Computed values

At the r2SCAN meta-GGA level, a neutral interstitial O atom (O<sub>i</sub>) in cubic Laves phase HfZn<sub>2</sub> (24-atom host supercell, Zn-rich regime) (remark: doubtful) shows a formation energy of -3.32 eV. According to PBE+D3(BJ), a neutral O vacancy (V<sub>O</sub>) (site 5 of 5) in In<sub>2</sub>GeSiO<sub>7</sub> [No. 8] (vs. pure elements, 33 atoms/cell) (remark: doubtful: it includes the strain energy of another functional's geometry) has a formation energy of 5.03 eV. According to DFT (PBE), a neutral vanadium vacancy (Vac<sub>V</sub>) in Ta<sub>2</sub>VC<sub>3</sub> [No. 164] (vs. pure elements, 24 atoms/cell) has a formation energy of 4.21 eV. At the vdW-DF-cx level, a neutral native Si interstitial (Si<sub>i</sub>) in Co<sub>4</sub>NiSi<sub>10</sub> [No. 12] (vs. pure elements, 45 atoms/cell) (remark: doubtful: it includes the strain energy of another functional's geometry) shows a formation energy of 2.22 eV. According to DFT (PBEsol), a neutral S vacancy (V<sub>S</sub>) in MgGeCS [No. 25] (vs. pure elements, 32 atoms/cell) has a formation energy of 2.60 eV. At the DFT-LDA level, a neutral As vacancy (V<sub>As</sub>) (site 2 of 3) in ordered In<sub>0.75</sub>Ga<sub>0.25</sub>P<sub>0.25</sub>As<sub>0.75</sub> [No. 6] (vs. pure elements, 32 atoms/cell) (remark: doubtful: it includes the strain energy of another functional's geometry) shows a formation energy of 3.02 eV. According to DFT (PBE), a neutral S vacancy (V<sub>S</sub>) (site 5 of 5) in CdZn<sub>5</sub>S<sub>5</sub>Se [No. 156] (vs. pure elements, 36 atoms/cell) has a formation energy of 1.86 eV. At the RPBE level, neutral Ge on the Te site (Ge_Te) (next to 3 Bi and 3 Sb) in a sheet of GeBiSbTe4 (vs. pure elements, 28 atoms/cell) (remark: doubtful: it includes the strain energy of another functional's geometry) shows a formation energy of 1.61 eV. According to PET-OMat-S+D3(BJ) (machine-learned potential), a neutral Zn vacancy (V<sub>Zn</sub>) (site 2 of 3) in ordered Cd<sub>0.2</sub>Hg<sub>0.2</sub>Zn<sub>0.6</sub>S [No. 8] (vs. pure elements, 30 atoms/cell) has a formation energy of 3.75 eV. According to SevenNet-l3i5 (machine-learned potential), a neutral Br vacancy (V<sub>Br</sub>) in B1 NaBr (32-atom host supercell, Na-rich regime) has a formation energy of -1.11 eV. According to DFT (PBE), a neutral native Cu interstitial (Cu<sub>i</sub>) in Al<sub>2</sub>Cu [No. 164] (Al-rich limit, 27-atom supercell under +2% (0001) biaxial strain ({111} of the parent cubic lattice)) (remark: doubtful: it includes the strain energy of another functional's geometry) has a formation energy of 1.93 eV. At the PBEsol+D3 level, a neutral native Zn interstitial (Zn<sub>i</sub>) in Zn<sub>3</sub>S<sub>2</sub>Se [No. 156] (vs. pure elements, 36 atoms/cell) (remark: doubtful: it includes the strain energy of another functional's geometry) shows a formation energy of 2.74 eV. According to WC, a neutral interstitial H atom (H<sub>i</sub>) in ordered BaZr<sub>0.5</sub>Ti<sub>0.5</sub>O<sub>3</sub> [No. 99] (vs. pure elements, 30 atoms/cell) (remark: doubtful: it includes the strain energy of another functional's geometry) has a formation energy of 1.03 eV. According to r2SCAN meta-GGA, a neutral B vacancy in YB6 [Pm-3m] (28-atom cell, Y-rich) has a formation energy of 2.39 eV. According to r2SCAN meta-GGA, neutral antisite Al on the Sb sublattice (Al<sub>Sb</sub>) in Al<sub>3</sub>As<sub>2</sub>Sb [No. 119] (vs. pure elements, 54 atoms/cell) (remark: doubtful) has a formation energy of 2.54 eV. At the DFT (PBEsol) level, a neutral In vacancy (V<sub>In</sub>) (next to 1 As and 3 P) in In<sub>3</sub>NPAs [No. 156] (vs. pure elements, 36 atoms/cell) (remark: doubtful: it includes the strain energy of another functional's geometry) shows a formation energy of 3.07 eV.